Simulation summary

r2SCAN gives an O atom (neighbours Ga at 1.98 Å (which has 5 O), In at 2.19 Å (5 O), Ga at 2.20 Å (6 O), In at 2.32 Å (4 O); 2.22 Å from the defect) at an O vacancy (charge +1; the missing O was bonded to 2 In and 1 Ga; nearest metals Ga at 1.9 Å, In at 2.1 Å, In at 2.4 Å, Ga at 3.0 Å and Ga at 3.4 Å) in amorphous oxide of In and Ga in the atomic ratio 1:2 (remark: a learned potential made the glass; this form is never the stable one in HSE06) a s-channel spin population in the atom's projector augmented-wave sphere of 0.006 electrons and an α minus β p-electron population in the atom's PAW sphere of 0.057 electrons.

rev-vdW-DF2 predicts that CHNH<sub>2</sub> adspecies on the Si termination of NiSi<sub>2</sub>(111) has a sum of net atomic Bader charges over the adsorbate of -0.37 e, a ΔΦ upon adsorption (1 adsorbate per 1.15 nm²) of -0.81 eV and a top harmonic vibrational frequency of the adsorbed species of 3506 cm⁻¹.

r²SCAN molecular dynamics gives the recoil ejection of N from the surface of bare HfN(100) (kick along the outward normal to the N atom, which has 5 N-Hf bonds to the surface and is outermost, 0.82 nm² cell at 0 K) (remark: not checked against measurements) an est. post-escape outward K.E. of N (recoil energy 9.171 eV) of 0.22 eV and an est. post-escape outward K.E. of N (recoil energy 12.2 eV) of 3.44 eV.

optB88-vdW//r²SCAN+rVV10 predicts that the reaction Hf(NMe2)4 → C8H23HfN4* + H* (by C-H scission, on the surface's metal atoms; Hf(NMe2)4 = tetrakis(dimethylamido)hafnium) on 0.25 ML O(hcp)/Ru(0001) in the (2×2) phase (supercell area of 1.01 nm²) (remark: r2SCAN+rVV10 missed its lab check on barriers; crowded by its periodic images) has an E<sub>a</sub> from the adsorbed state of 0.80 eV and an apparent activation energy relative to the separated reactants of -2.07 eV.

B3LYP-D4/C-PCM predicts that the reaction of F⁻(aq) with the low-k SiOCH model cluster Si(CH<sub>3</sub>)<sub>2</sub>(OH)-OH that breaks the Si–O bond (3 added explicit waters, c(etchant) = 1 mol/L, along the associative path) (remark: this method missed its lab check) has a Gibbs free energy at 25 °C of the upper point relative to the lower point (points taken from the ωB97M-V barrier) of 99.8 kJ mol⁻¹.

B3LYP-D4/C-PCM gives the aqueous cleavage of the B-O bond of B(OH)2-OPO(OH)2 (a cluster model of borophosphosilicate glass) by HF (3 added explicit waters, c(etchant) = 1 mol/L, along the associative path) (remark: this method missed its lab check) a Gibbs free energy at 25 °C of the upper point relative to the lower point (points taken from the ωB97M-V barrier) of 36.7 kJ mol⁻¹.

r²SCAN+rVV10 gives a surface Si atom (bonded to 3 N, and to N of the adsorbate; 0.2 Å below the adsorbate-free surface's top heavy atom) beside intact adsorbed HNMe2 on β-Si<sub>3</sub>N<sub>4</sub> (0001) surface without adsorbates (surface concentration Γ = 0.67 nm⁻²) (remark: the surface is metastable, as it has a lower form) a shortest Si-N bond distance of 1.62 Å, a longest Si-N bond distance of 1.80 Å and a bond length between surface Si and adsorbate N of 1.88 Å.

PBE0-D3(BJ)/SMD//B3LYP-D4 predicts that neutral In–N bond hydrolysis in In(OH)<sub>2</sub>(H<sub>2</sub>O)–NH<sub>2</sub> (InN cluster model) in water (+3 explicit H2O, pure H2O, hydrolysis) (remark: this method missed its lab check; the change with temperature is unreliable; the metal has fewer neighbors than in many solids, so may react far more easily than its film; the metal may hold too few waters; ωB97M-V's barriers on metals are below measured ones) has a log10 of the Eyring rate constant per bond (s⁻¹) in pure water at 80 °C of 6.2 and a log10 of the Eyring rate constant per bond (s⁻¹) in pure water at 160 °C of 5.9.

RPBE + defect scattering theory predicts that a missing silicon atom (v<sub>Si</sub>) in RuSi (ruthenium monosilicide) (Pm-3m) (remark: not checked against measurements; may not be converged with the cell's size) has a residual resistivity per atomic percent in the dilute limit of 8.02 μΩ cm per at.%.

HSE06 on r²SCAN geometries predicts that an In atom (neighbours O at 2.09, 2.14, 2.24, 2.25, 2.37 and 2.39 Å; nearest metal Ga at 3.14 Å; 4.68 Å from the defect) at an O vacancy (charge +1; the missing O was bonded to 1 In, 2 Ga and 1 Zn; nearest metals Ga at 1.8 Å, In at 2.3 Å, Zn at 2.7 Å, Ga at 2.8 Å and Zn at 3.2 Å) in amorphous InGaZnO_x (In/Ga/Zn molar ratio 1/4/1) (remark: not checked against measurements; a learned potential made the glass; this method's Ga and In couplings were 30 to 70% too small in two measured radicals; the isotropic part lacks core polarization; this form is never the stable one in HSE06) has an isotropic hyperfine parameter a for In-115 of 79.7 MHz, a smallest-magnitude eigenvalue of the In-115 hyperfine matrix of 78.9 MHz, a principal ¹¹⁵In hyperfine coupling constant of intermediate magnitude of 79.0 MHz and a ¹¹⁵In hyperfine interaction along the principal axis of strongest coupling of 81.2 MHz.

r²SCAN+rVV10 gives a Hf atom (in Cl3Hf; bonded to 3 Cl, and to 3 Pt of the surface) of the adsorbed product of the step HfCl4 → HfCl3* + Cl* on Pt(111) (clean surface) (surface concentration Γ = 0.94 nm⁻²) (remark: the program warned about the relaxation's electronic state; the product may have lower forms) a shortest Hf-Cl bond distance of 2.33 Å, a longest Hf-Cl bond distance of 2.44 Å, a minimum adsorbate–substrate bond length d(Hf–Pt) of 2.74 Å, a longest Hf–Pt(surf) bond length of 2.77 Å and a vertical offset Δz from the highest non-H atom of the pre-adsorption surface of 2.3 Å.

PBE0-D3(BJ)//ωB97X-D3(BJ) predicts that the gas-phase dissociative electron attachment e⁻ + ReF4 → ReF3 + F⁻ (remark: not checked against measurements) has a thermodynamic energy threshold E<sub>thr</sub> at 0 K of 1.45 eV.

r²SCAN+rVV10 predicts that Si-doped monoclinic HfO<sub>2</sub> (P21/c) with 3.12% of cation sites doped and uncompensated O vacancies on 3.12% of O sites (unstressed, disorder represented by a single Hf<sub>31</sub>SiO<sub>62</sub> quasirandom cell) (remark: not checked against measurements) has an energy relative to the polar orthorhombic Pca2_1 phase of -58.3 meV per formula unit.

DD-r²SCAN gives Se on O's site in α-Al2O3 (R-3c) (net spin 0 μB at charge +2 and 1 μB at charge +1) (remark: one charge is never the lowest (negative U)) a mass-weighted atomic displacement between the relaxed +2 and +1 charge states of 7.79 amu^½ Å and a largest shift in atomic position between the relaxed +2 and +1 charge states of 0.80 Å.

ωB97M-V//ωB97X-D3(BJ) predicts that the gas-phase dissociative ionization e⁻ + HfCl3(Me-amd) → HfCl2(Me-amd) + Cl⁺ + 2 e⁻ (Me-amd: N,N'-dimethylacetamidinato) (remark: not checked against measurements) has a thermodynamic energy threshold E<sub>thr</sub> at 0 K of 18.23 eV.

PBEsol predicts that wurtzite AlN with Mg on 12.5% of the cation sites and Hf on 12.5% of the cation sites (stress-free, one quasi-random Al36Mg6Hf6N48 cell, uniform polarization reversal through the layered hexagonal structure) (remark: the same calculation in r2SCAN+rVV10 missed its lab check; real films switch at far lower fields) has an E<sub>c</sub>,int from the path's maximum slope, forward direction of 13.6 MV/cm and an intrinsic coercive field for backward switching, from the steepest slope of the energy path of 13.8 MV/cm.

r2SCAN predicts that InAs (F-43m) with Ge replacing 3.12% of the In atoms (5.6×10²⁰ cm⁻³) (periodically repeated neutral impurity, at the pure host's r2SCAN+rVV10 lattice constants, SOC not included) (remark: the same calculation in HSE06 missed its lab check) has an increase in the optical gap ΔE<sub>g</sub>,opt (undoped host, rigid bands, equal electron density) of 1.426 eV, a rigid-band electron optical effective mass of the undoped host at equal carrier density of 0.237 m_e and a bare plasma frequency ω<sub>p</sub> of the pristine host under rigid-band n-type doping to the same carrier density of 1.80 eV.

RPBE//r²SCAN+rVV10 predicts that the reaction Mg* + F* + Hhfac(g) → Mg(hfac)* + HF(g) at a top Mg atom (originally bonded to 5 F) on MgF<sub>2</sub> (110) surface (cell area 1.58 nm²) (remark: not checked against measurements) has a reaction energy of the ligand's uptake of 0.62 eV.

r²SCAN ΔSCF on r²SCAN+rVV10 geometries predicts that a C atom (bonded to 2 H, N and C; one of 3 alike) of intact adsorbed Hf(NEtMe)4 on clean monoclinic HfO<sub>2</sub>(-111) surface (surface concentration Γ = 0.76 nm⁻²) (remark: not checked against measurements) has a C 1s binding energy shift relative to C bonded to 2 H, N and C in gas-phase Hf(NEtMe)4 of -0.33 eV, an initial-state part of the C 1s shift (relative to C bonded to 2 H, N and C in gaseous Hf(NEtMe)4) of 0.61 eV and a final-state (screening) part of the C 1s shift (relative to C bonded to 2 H, N and C in gaseous Hf(NEtMe)4) of -0.94 eV.

r2SCAN gives a single F-for-O substitution in an amorphous InGaZnO<sub>4</sub> model obtained by cooling at 270 K ps⁻¹ (where the host O atom was bonded to Ga at 1.88 and 1.91 Å, to Zn at 2.09 Å and to In at 2.28 Å) (remark: a learned potential made the glass; not checked against measurements; one site in one model; may include the glass's own relaxation; the ion has left its site, so it's more like an interstitial near a neutral vacancy; includes a lasting rearrangement of the glass) a (1+/1-) thermodynamic transition level below the conduction band edge of -0.80 eV.

transition-state theory with Eckart tunneling on PW6B95-D3(BJ)//ωB97X-D3(BJ) gives the gas-phase reaction Al(CH3)3 + cyclo[NHSiH2NHSiH2] → Al(cyclo[NSiH2NHSiH2])(CH3)2 + CH4 (second reactant: a molecular model of a silazane ring of two Si; surface modeled: silicon nitride) (remark: not checked against measurements; a structure keeps a stray imaginary mode) a log10 k<sub>HPL</sub> at 100 °C (k in cm³/molecule/s) of -15.7, a log10 k<sub>HPL</sub> at 200 °C (k in cm³/molecule/s) of -15.6, a log10 k<sub>HPL</sub> at 300 °C (k in cm³/molecule/s) of -15.4 and a log10 k<sub>HPL</sub> at 400 °C (k in cm³/molecule/s) of -15.3.

PBEsol predicts that wurtzite GaN co-doped with Zn (16.7% of cation sites) and Si (16.7% of cation sites) (unstressed, disorder represented by a single Ga<sub>32</sub>Zn<sub>8</sub>Si<sub>8</sub>N<sub>48</sub> quasirandom cell) (remark: the same calculation in r2SCAN+rVV10 missed its lab check) has an ε∞ (E ⊥ c) of 5.79 and a high-frequency dielectric constant parallel to the c axis of 6.00.

HSE06 on r²SCAN+rVV10 geometries predicts that the 8-formula-unit anatase TiO<sub>2</sub> supercell with 1 Sn substituted for Ti (epitaxial (101) film, 0% in-plane biaxial strain, P-42m symmetry) (remark: not checked against measurements) has a calculated electronic band gap of 3.74 eV.

HSE06 ΔSCF gives an Al atom (bonded to 4 O at 1.75 to 1.84 Å; 1.1 Å into the amorphous Al2O3 from the interface) in a stack of Al2O3 on In-terminated InP(001) (remark: atoms' shifts narrowly missed their lab check; one small model of the interface; the frozen core made Al's shifts 12% off in test molecules) an E<sub>B</sub> − ⟨E<sub>B</sub>⟩ for Al 2p (average taken inside the amorphous Al<sub>2</sub>O<sub>3</sub>) of -0.19 eV.

r2SCAN predicts that a Ga atom (bonded to 4 O; 3.97 Å from the defect) at an O vacancy (charge 0; the missing O was bonded to 3 In and 1 Ga; nearest metals Ga at 1.6 Å, In at 1.9 Å, In at 2.4 Å, In at 2.5 Å and In at 3.7 Å) in amorphous oxide of In and Ga in the atomic ratio 3:1 (remark: not checked against measurements; a learned potential made the glass; with the core hole its sign may differ) has a Ga 1s binding energy shift without final-state effects, relative to the Ga average in the defect-free film of 0.67 eV and an initial-state Ga 1s core-level binding energy shift relative to the same atom in the defect-free structure of 0.06 eV.

HISS gives O-vacancy defect in a-In-Ga-Zn-O of metal composition In:Ga:Zn = 4:2:3 (atomic) (structure 1, 168 atoms per cell, E<sub>F</sub> = E<sub>C</sub>, μ = ½E(O<sub>2</sub>)) (remark: a learned potential made the glass; not checked against measurements) an E<sub>form</sub>,min + E<sub>mig</sub> (long-range), charge +2 of 4.67 eV.

r²SCAN-D4/SMD//B3LYP-D4 predicts that the rupture of the Si–N linkage of Si(NHSiH<sub>3</sub>)F<sub>2</sub>–NHSiH<sub>3</sub> (a molecular model of silicon nitride) by HF and H<sub>3</sub>O⁺ acting together in water (associative mechanism, 3 additional explicit waters, preformed etchant complex at 1 mol/L) (remark: this method missed its lab check) has a TS5 Gibbs free energy w.r.t. reactants at infinite separation (H transfer, 25 °C) of -65.6 kJ mol⁻¹, a ΔG for forming the fifth intermediate, an adduct, from the separate reactants at 25 °C of -68.4 kJ mol⁻¹, a ΔG‡ of the Si-N bond-breaking transition state TS6 with respect to the separated reactants at 25 °C of -20.8 kJ mol⁻¹ and a G<sub>rel</sub> of the product complex (25 °C, reference: infinitely separated reactants) of -75.3 kJ mol⁻¹.

r2SCAN gives Si solute at the Σ9(221)[1-10] STGB in fcc Ir (one impurity atom per 0.89 nm²) (remark: this method missed its lab check) a solute binding energy at the most stable site relative to a substitutional site in bulk Ir, negative if bound of -0.71 eV.

PBE0-D3(BJ)//ωB97X-D3(BJ) gives the dipolar dissociation (DD) channel e⁻ + SnFI<sub>2</sub> → I⁻ + [SnFI]⁺ + e⁻ (gas phase) (remark: not checked against measurements) a thermodynamic energy threshold E<sub>thr</sub> at 0 K of 7.18 eV.

rev-vdW-DF2 gives the reaction Ni(PF3)4(g) + Al(CH3)3(g) + 3/2 H2(g) → NiAl(s) + 4 PF3(g) + 3 CH4(g) (remark: this method missed its lab check, putting depositions too far uphill) a reaction energy (electronic) of -1.42 eV, a thermodynamic driving force as ΔG of reaction at 200 °C, each gas at 1 bar of -3.67 eV, a thermodynamic driving force as ΔG of reaction at 300 °C, each gas at 1 bar of -4.13 eV and a thermodynamic driving force as ΔG of reaction at 400 °C, each gas at 1 bar of -4.58 eV.

PBEsol + Landauer transport predicts that the fcc Ir(111) / Al-terminated θ-CuAl2(110) junction (listed from the bottom up, matched at 3:1 surface cells, strained by up to 2%, close-packed rows parallel) (remark: the same calculation in r2SCAN missed its lab check on sharp joins of pure metals; an idealized interface) has a resistance-area product of 1.59 fΩ m², a R̄ (incident from bottom Ir) of 77.8 %, a mean electron reflection probability, upper CuAl<sub>2</sub> side of 54.4 % and an area-normalised Landauer conductance, G/A of 0.4166 ×10¹⁵ S/m².

detailed balance with unit sticking on optB88-vdW//rev-vdW-DF2 predicts that SiHCl3 adsorbed on Si-terminated IrSi(011) (axes b < a < c) (remark: the same calculation in rev-vdW-DF2 missed its lab check on binding energies) has a log10(k<sub>d</sub>/s⁻¹) for desorption at 200 °C of 10.5, a log10(k<sub>d</sub>/s⁻¹) for desorption at 300 °C of 11.4 and a log10(k<sub>d</sub>/s⁻¹) for desorption at 400 °C of 12.0.